Computed values

ωB97M-V/SMD//B3LYP-D4 with no outer waters gives the aqueous species Fe(C<sub>3</sub>H<sub>2</sub>O<sub>4</sub>)<sub>2</sub>(H<sub>2</sub>O)<sub>2</sub>²⁻ (octahedral, quintet, ligand bound by 4 carboxyl O; ligand, in any protonation state: malonate) a lowest Wiberg bond order from Fe to the ligand's carboxyl O of 0.17, a highest Wiberg bond order from Fe to the ligand's carboxyl O of 0.21 and a Wiberg bond order from Fe to water of 0.12.